Calculated properties

Within DFT-HSE06, the (Zr_Si + As_Si) complex in alpha-quartz SiO2 (charge 0, spin 1/2, about C1 symmetry, nucleus: O with 1 Si at 1.63 Å and 1 As at 1.79 Å, 1.79 Å from the atom with the most spin) (remark: this charge is never the stable one) is found to have a site-projected net spin of p character (PAW sphere) of 0.153 electrons.
The (Sc_Hf + N_O) complex in monoclinic HfO2 in P2_1/c (charge -1, spin 1/2, on the O site with 4 Hf at a mean 2.20 Å, about C1 symmetry, nucleus: O with 4 Hf at 2.12 to 2.29 Å, 2.61 Å from the atom with the most spin) was studied in r²SCAN on HSE06 geometries (remark: this charge is never the stable one; in a test radical the isotropic part was over 25% off the all-electron value), where its isotropic ¹⁷O hyperfine constant A_iso equals -12.2 MHz and its ¹⁷O anisotropic hfi parameter (A∥ − a)/2 equals -4.86 MHz.
Within HISS, an Al vacancy in the interfacial region of pseudomorphic Al0.5Ga0.5N on GaN(0001) (d = 4.1 Å from interface 1 into Al0.5Ga0.5N, the Ga face (0001) of GaN against Al0.5Ga0.5N, 4-fold N coordination) (remark: one site in one model; the same calculation in HSE06 missed its lab check) is found to have an effective correlation energy U_eff at charge state -1 of 0.56 eV and an effective correlation energy U_eff at charge state -2 of 0.34 eV.
Within rev-vdW-DF2//r²SCAN+rVV10, the reaction 1/2 H2(g) → H(surface) on initially bare GaN(10-10), after adsorbing 6.1 H per nm² (0.99 nm² cell) (remark: not checked against measurements) is found to have an average reaction energy from zero to this coverage of -0.88 eV and a ΔEr averaged over the coverage interval starting at 4.1 nm⁻² and ending at this coverage of -0.80 eV.
Within HSE06 on r²SCAN geometries, an In atom (bonded to 6 O; 2.88 Å from the defect) at an O vacancy holding two H (charge 0; as two H on metals; the missing O was bonded to 4 In; nearest metals In at 2.1 Å, In at 2.2 Å, In at 2.4 Å, In at 2.6 Å and In at 3.8 Å) in non-crystalline In–Ga–Zn oxide with [In]:[Ga]:[Zn] = 3:1:1 (remark: such values missed their lab check, which had only other elements; a learned potential made the glass; the structure isn't a minimum in HSE06) is found to have a ¹¹⁵In C_Q of 239 MHz.
Within r²SCAN ΔSCF on r²SCAN+rVV10 geometries, a C atom (in a molecule with no bond to the surface; bonded to 3 H and C; one of 3 alike) of intact adsorbed GaEt3 on bare CoSi2(111), ending in a Si-Co-Si trilayer (coverage 0.91 per nm²) (remark: its lab check passed, but had no case like this; at best metastable, as a reacted form is lower) is found to have a BE(C 1s) relative to the Fermi edge with single-line experimental calibration of 283.38 eV.
gas-phase Sc(N(CH3)2)3 + N2H4 → Sc(N(CH3)2)2(NH2NH) + HN(CH3)2 was studied in transition-state theory with Eckart tunneling on ωB97M-V//ωB97X-D3(BJ) (remark: this method missed its lab check on rates; in ωB97M-V at 300 °C it's limited by collisions, so only an upper bound; overstated, as the saddle lies below the reactants), where its log10(k∞/cm³ molecule⁻¹ s⁻¹) at 100 °C equals -9.4, its log10(k∞/cm³ molecule⁻¹ s⁻¹) at 200 °C equals -9.3, its log10(k∞/cm³ molecule⁻¹ s⁻¹) at 300 °C equals -9.3 and its log10(k∞/cm³ molecule⁻¹ s⁻¹) at 400 °C equals -9.4.
Within transition-state theory on rev-vdW-DF2, an adsorbed Y monomer on clean θ-TaN(0001) (Ta-terminated) (remark: the same calculation in r2SCAN+rVV10 missed its lab check on barriers; only a scale, as the barrier is under 3 kT) is found to have a single-path hopping rate in the most favorable direction at 250 °C of 1.7e+11 s⁻¹ and a single-path hopping rate in the most favorable direction at 400 °C of 2.8e+11 s⁻¹.